Calculated properties

[r2SCAN+rVV10 on rescaled PBEsol geometries] Cu (space group Fm3̄m, #225), platinum impurity atom on the (100) facet, non-reconstructed (9 1̄ 1) slab, steps ∥ [011], 11.4 Å terraces, 7.6 Å of step per Pt atom (remark: this method missed its lab check): binding energy to the step (from its best terrace site to its best step site, positive if it gathers at steps) = 0.24 eV, change in the step energy per length (on moving the Pt from the terrace to the step) = -31 meV/Å, log10 of the ratio of its best step site's occupancy to its best terrace site's (dilute Boltzmann estimate at 25 °C) = 4.0, log10 of the ratio of its best step site's occupancy to its best terrace site's (dilute Boltzmann estimate at 200 °C) = 2.5, log10 of the ratio of its best step site's occupancy to its best terrace site's (dilute Boltzmann estimate at 400 °C) = 1.8
[r2SCAN+rVV10] a 5-atom Re cluster on α-cristobalite SiO2(101) with 2.4 OSiMe3 and 2.4 OH per nm², lowest flat-lying form (remark: a lower flat form between the capping groups may have been missed; the flat form may be barely stable, or a saddle; the flat form isn't level): shortest Re-Re distance within the cluster = 2.25 Å, shortest distance to a surface H atom = 2.04 Å, net Bader charge on the cluster = 0.05 e, net Hirshfeld spin moment on the cluster = 1.0 μB, adhesion energy against the free cluster frozen in this shape (positive if bound) = 1.32 eV
[rev-vdW-DF2] ligand loss from adsorbed Mo(N(CH₃)₂)4 to adsorbed Mo(N(CH₃)₂)3 plus adsorbed N(CH₃)₂ on the (321) face of molybdenum precovered with 7.2 C per nm², simulation cell of 1.67 nm² in the surface plane (remark: this method puts whole depositions too far uphill; the surface itself rearranges; an adsorbed state may be short-lived): reaction energy (each species adsorbed separately) = -2.89 eV
[r²SCAN] amorphous gallium-zinc oxide (1:2 Ga:Zn), O atom (bonded to 1 Ga and 2 Zn at 1.84 to 1.94 Å) (the lower in coupling of 2 such), non-defective cell, melt-quench realization 5 (remark: such values missed their lab check; a learned potential made the glass): quadrupole coupling C_Q of ¹⁷O = 5.33 MHz, field-gradient asymmetry η = 0.15
[LC-ωPBE-D3(BJ)/SMD//B3LYP-D4] aqueous cleavage of the Ga-O bond of Ga(OH)2(H2O)-OSn(OH)3 (a cluster model of an oxide of In, Ga, Zn or Sn, such as IGZO or ITO) by HF with H3O⁺, extra explicit H2O: 3, etchant: 1 mol/L, preassociated, pathway: metal binds incoming ligand first (remark: this method missed its lab check; the metal has fewer neighbors than in many solids, so may react far more easily than its film; the metal may hold too few waters; ωB97M-V's barriers on metals are below measured ones; forms with a further bridge, which can be much lower, were left out): Gibbs energy barrier at 25 °C (largest rise from the reactants or any minimum reached first) = 49.9 kJ/mol, log10 of the Eyring rate per bond in s⁻¹ (25 °C, 1 mol/L of preassociated etchant) = 4.0
[r²SCAN] AlIr (space group Pm3̄m, #221), Mn diffusion by exchange with a vacancy, replacing iridium, with an iridium-site vacancy as its partner: Bader charge of Mn (in the lowest state) = -1.05 e, magnetic moment of Mn (in the lowest state) = 0 μB, relaxation volume (in the lowest state) = -8.8 Å³, shortest Mn-Al distance (in the lowest state) = 2.51 Å, shortest Mn-Ir distance (in the lowest state) = 3.01 Å
[optB88-vdW on rev-vdW-DF2 geometries] bare AlN(10-10), ordered monolayer of the phosphonic acid C6H6F9O3P (R-PO(OH)2 → RPO3H* + H*, R = 1H,1H,2H,2H-perfluorohexyl, H* on a surface anion), 2.59 molecules per nm², 2 per cell (remark: this kind of calculation missed its lab check; such changes were mostly too negative; protons moved, so the layer isn't quite the equation's product): change in work function on coating (the step in the vacuum level, with no band bending) = 2.20 eV
[rev-vdW-DF2] Co_3 on β-Si₃N₄(0001) bearing 6.0 Si-H and 6.0 NH groups per nm², best structure found, including reacted configurations (remark: the same calculation in r2SCAN+rVV10 missed its lab check; it reacts with the surface, and a lower structure may well be missing): binding energy per atom against isolated adatoms (positive if bound) = 1.23 eV, energy per atom relative to the bulk metal = 1.83 eV, binding energy per atom against free atoms (positive if bound) = 3.34 eV
[r2SCAN+rVV10] Ge(100)-2×1 with the dangling bond of every dimer atom saturated by one H, etch step (*Ge)2GeH2 → the surface without it + GeH2(g) (GeH2 leaving; once the site has reacted with 1 H2), periodic slab with a lateral area of 1.28 nm² (remark: this method missed its lab check on barriers; a lower path may exist; no saddle was found): activation barrier = 3.99 eV
[harmonic transition-state theory on optB88-vdW//rev-vdW-DF2] dissociation of SiHCl₃* into SiHCl₂* and Cl* on the Si-terminated (112) surface of tetragonal WSi₂ precovered with 14.5 Si/nm², simulation cell of 1.24 nm² in the surface plane (remark: the same calculation in rev-vdW-DF2 missed its lab check on clean surfaces' barriers; the search may have missed a lower arrangement of the layer; the saddle is mainly another motion than the bond's breaking): log10 of the reaction probability per collision from the gas (300 °C) = -2.7
[ωB97M-V//r2SCAN+rVV10] GaF₃(011̄2) with a single extra GaF₃ formula unit, ligand transfer F* + Si(CH3)4 → CH3* + SiF(CH3)3, which hands CH3 to the added Ga atom (originally bonded to 6 F), lateral cell area of 2.01 nm² (remark: not checked against measurements): adsorption energy before reaction (negative if bound) = -0.96 eV, reaction energy (from the separated reactants to the separated products, in the surface's lowest form found) = -1.20 eV
[PBEsol on HSE06 geometries] ZrHfO₄ (space group Pc, #7), H–Mg complex (Hᵢ–Mg_Hf), ferroelectric orthorhombic phase with alternating (001) planes of Hf and Zr, q = 0, S = 1/2, near-C1 symmetry (remark: this charge is never the stable one): net spin on all the H atoms = 0.00 electrons, net spin on all the Hf atoms = -0.01 electrons, net spin on all the Mg atoms = 0.00 electrons, net spin on all the O atoms = 1.03 electrons, net spin on all the Zr atoms = -0.02 electrons
[ωB97M-V/SMD//B3LYP-D4] aqueous cleavage of the Ge-Ge bond of Ge(OH)2-Ge on an edge of a ten-atom cage cut from germanium and capped with H, as on a (100) face (a cluster model of germanium) by HF2⁻, 3 extra explicit H2O, [etchant] = 1 M, associative pathway (remark: this method missed its lab check; ωB97M-V's barriers for Ge and SiGe are far above those from measured etch rates): Gibbs energy barrier at 25 °C (largest rise from the reactants or any minimum reached first) = 115.1 kJ/mol, log10 of the Eyring rate per bond in s⁻¹ (25 °C, 1 mol/L of etchant) = -7.4, log10 of the second-order Eyring rate constant per bond in L mol⁻¹ s⁻¹ (25 °C, dilute limit) = -7.4
[a mean-field microkinetic model on RPBE//rev-vdW-DF2 (worse than guessing on published processes)] thermal ALD of Ir on Ir(100) using Ir(hfac)(CO)₂ followed by H₂, doses: 10 Pa for 2 s then 100 Pa for 10 s, with 5 s purges, hfac: hexafluoroacetylacetonate (remark: this model missed its lab check; the model has no sink for the precursor's carbon, so any that stays limits growth; self-limited growth, with solid C favoured): net Ir growth per cycle (400 °C) = 0.27 atoms/nm²
[r²SCAN] 3C-GaP, vacancy–N complex (Va_P–N_P), charge +3, Cs symmetry, local vibrational mode: the highest of 3, mainly a stretch of Ga-N: share of the mode's kinetic energy (on the defect's N) = 0.91, share of the mode's kinetic energy (on a Ga 1.95 Å from the defect's N) = 0.07, angle of the motion from a ⟨111⟩ direction (for the defect's N) = 21 degrees
[ωB97X-D3(BJ)] vapor-phase conversion of Mo(CH₂CHCHCH₂)₂ into Mo(CH₂CHCHCH₂)₂(SiH₂Cl)Cl via SiH₂Cl₂ oxidative addition: transition-state entropy at 298 K and 1 bar (relative to the separated reactants, singlet path, step 2 of 2) = -218.5 J/(mol K), zero-point contribution to the transition-state enthalpy (relative to the separated reactants, singlet path, step 2 of 2) = 13.2 kJ/mol
[binary-encounter-Bethe (BEB) theory on G0W0 levels//ωB97X-D3(BJ)] gaseous AlMe(NCO), name: (isocyanato)(methyl)aluminium (remark: this method missed its lab check): peak total electron-impact ionization cross section = 11.0 Å²
[RPBE on r2SCAN geometries] Pd₂Si (space group P6̄2m, #189), Ge diffusion by exchange with a vacancy, replacing palladium, with a palladium-site vacancy as its partner (remark: not checked against measurements; activation energies built on it missed their lab check): migration barrier (within the (001) plane) = 1.06 eV, upper bound on the migration barrier (in all three dimensions) = 1.73 eV, top of the highest hop in which the guest moves (above the lowest guest-vacancy pair) = 0.92 eV
[HSE06 on r2SCAN geometries] amorphous Ga2O3, O atom (bonded to 3 Ga at 1.86 to 2.13 Å), defect-free, quenched sample 7 (remark: such values missed their lab check; a learned potential made the glass): quadrupole coupling C_Q of ¹⁷O = 5.14 MHz
[HSE06-D3(BJ)//r2SCAN+rVV10] clean α-Al₂O₃(0001) surface, reaction AlCl3(THF)2* + 3 H* (on O) → Al vacancy holding 3 H + AlCl3(THF)2(g) at a top Al atom (originally bonded to 3 O), lateral cell area of 1.37 nm² (remark: not checked against measurements; a state may be metastable; crowded by its periodic images): desorption energy of the etch product = 3.18 eV
[RPBE on r2SCAN+rVV10 geometries] short-circuited W(110)/Pca2_1-HfO₂(001)/W(110) heterostructure, 8 cation planes thick, bcc W strained to fit the film, abrupt single-domain model, polarization counted from cubic fluorite, with 1/2 O removed for each outermost cation at its top interface, polarized toward the top interface (remark: not checked against measurements): out-of-plane electric field in the film (negative if it opposes the polarization) = -1.3 MV/cm
[DD-PBE0] an interstitial O2 molecule in amorphous In2O3, mean over sites beside voids (remark: a learned potential made the glass; not checked against measurements; it may sooner change its charge at most sites; a lower hop is often missed; one hop doesn't show how mobile it is; the sites that gave a value needn't be typical): lowest single-hop barrier (charge 0, O2 moves to another place) = 1.45 eV
[HSE06] Mg_Ga near the Al₂O₃/GaN(0001) interface, 6.2 Å inside GaN from interface 1, Al₂O₃/GaN on the (0001) Ga face (remark: one site in one model; this method missed its lab check): transition level above valence band of GaN (0/-1) = 0.09 eV
[CCSD(T)//ωB97X-D3(BJ)] protonolysis reaction SiCl(CH₃)₃(g) + CH₃SH(g) → Si(CH₃)₃(SCH₃)(g) + HCl(g): reaction enthalpy at 298 K = 46.6 kJ/mol